First-principles data

amorphous phase of In-Ga-Zn-O with 1:3:2 cation stoichiometry, Ga atom (bonded to 4 O at 1.81 to 1.88 Å) (the higher in coupling of 2 such), defect-free, quenched sample 7
functional: HSE06 on r2SCAN geometries
remark: such values missed their lab check; a learned potential made the glass
⁷¹Ga quadrupolar coupling constant C_Q: -11.5 MHz

low-density non-crystalline InGaZnO4 (mass density 5.53 g/cm³), Ga atom (bonded to 4 O; 3.14 Å from the defect) at an O vacancy holding two H (charge +2; as one H on metal and a hydroxyl; the missing O was bonded to 1 In and 2 Ga; nearest metals Ga at 1.7 Å, In at 2.2 Å, Ga at 2.5 Å, Zn at 3.0 Å and Ga at 3.5 Å)
functional: HSE06 on r2SCAN geometries
remark: such values missed their lab check; a learned potential made the glass
⁷¹Ga quadrupolar coupling constant C_Q: -13.6 MHz

amorphous In-Ga oxide (In:Ga = 3:1), Ga atom (with a share of the trapped electrons; neighbours O at 1.91, 1.94 and 2.02 Å; nearest metal In at 2.91 Å; 1.58 Å from the defect) at an O vacancy (charge 0; the missing O was bonded to 2 In and 1 Ga; nearest metals Ga at 1.6 Å, In at 2.2 Å, In at 2.6 Å, Ga at 3.0 Å and In at 3.6 Å)
functional: DFT (r2SCAN)
remark: such values missed their lab check; a learned potential made the glass
⁷¹Ga quadrupolar coupling constant C_Q: -19.5 MHz
asymmetry parameter η of the electric field gradient tensor: 0.82

amorphous phase of In-Ga-Zn-O with 1:4:1 cation stoichiometry, Ga atom (bonded to 4 O; 3.26 Å from the defect) at interstitial H (charge -1; as a hydroxyl; nearest metals Ga at 2.4 Å, Zn at 2.5 Å, Zn at 2.5 Å, Ga at 2.8 Å and In at 3.0 Å)
functional: HSE06 on r2SCAN geometries
remark: such values missed their lab check; a learned potential made the glass; it may ionize in a larger cell; metals trap two of the electrons, and in HSE06 such forms are almost never as stable as charge +1
⁷¹Ga quadrupolar coupling constant C_Q: 24.9 MHz

amorphous phase of In-Ga-Zn-O with 1:1:4 cation stoichiometry, Ga atom (neighbours O at 1.80, 1.82 and 1.84 Å; H at 1.71 Å; nearest metal Zn at 2.89 Å; 1.71 Å from the defect) at an O vacancy holding one H (charge +1; as H on metal; the missing O was bonded to 1 Ga and 2 Zn; nearest metals Zn at 1.9 Å, Ga at 1.9 Å, Zn at 2.3 Å, Zn at 3.5 Å and In at 3.6 Å)
functional: DFT (r2SCAN)
remark: such values missed their lab check; a learned potential made the glass
⁷¹Ga quadrupolar coupling constant C_Q: -17.2 MHz
asymmetry parameter η of the electric field gradient tensor: 0.78

amorphous Ga2O3, Ga atom (bonded to 5 O; to 4 O without the defect; 3.85 Å from the defect) at interstitial H (charge -1; as a hydroxyl; nearest metals Ga at 2.2 Å, Ga at 2.7 Å, Ga at 3.0 Å, Ga at 3.2 Å and Ga at 3.3 Å)
functional: DFT (r2SCAN)
remark: such values missed their lab check; a learned potential made the glass; metals trap two of the electrons, and in HSE06 such forms are almost never as stable as charge +1; includes a lasting rearrangement of the glass
⁷¹Ga quadrupolar coupling constant C_Q: 26.2 MHz
asymmetry parameter η of the electric field gradient tensor: 0.28

amorphous In-Ga-Zn oxide (In:Ga:Zn = 1:3:6), Ga atom (bonded to 4 O at 1.84 to 1.88 Å), defect-free, quenched sample 3
functional: HSE06 on r2SCAN geometries
remark: such values missed their lab check; a learned potential made the glass
⁷¹Ga quadrupolar coupling constant C_Q: 11.5 MHz

amorphous phase of In-Ga-Zn-O with 3:1:2 cation stoichiometry, Ga atom (bonded to 4 O at 1.82 to 1.88 Å), defect-free, quenched sample 5
functional: r2SCAN with semicore states
remark: such values missed their lab check; a learned potential made the glass
⁷¹Ga quadrupolar coupling constant C_Q: 24.7 MHz